DFT results

CsRb5Au2Br4 (C2/m) by r2SCAN → ε_s 5
cubic KSrMg₄ intermetallic (F4̄3m) by r²SCAN+D3(BJ) (remark: doubtful: it includes the strain energy of another functional's geometry) → heat of formation 0.0 eV per atom
Mo2Si (I4/mcm), +5.4% shear strain between [100] and [001] by PBEsol+DMFT → largest persistent d-electron local moment in the paramagnet 0.116 Bohr magnetons, largest instantaneous d-shell moment m_inst 1.766 Bohr magnetons, quasiparticle mass renormalisation 1.120
cubic cesium sodium tungsten fluoride Cs₂NaWF₆ (Fm3̄m) by r²SCAN+D3(BJ)+SOC → DOS within ~0.2 eV of E_F 1.072 states/eV per atom
orthorhombic AlAsGa₂Sb₂ (Imm2) by mBEEF → electron effective mass 0.06 m_e
cubic nickel silicide Ni₂Si (Fm3̄m), at the lattice parameters of Ir₂Si by LDA → net magnetization 0.0 μ_B/atom
tetragonal lithium cobalt gallium sulfide LiCo₂GaS₄ (I4̄2m) by PBEsol+DMFT → largest persistent d-electron local moment in the paramagnet 2.820 Bohr magnetons, largest instantaneous d-shell moment m_inst 2.858 Bohr magnetons
tetragonal beryllium magnesium tin phosphide BeMgSn₂P₄ (I4̄2m) by PET-OMat-S+D3(BJ) (machine-learned potential) → heat of formation -0.3 eV per atom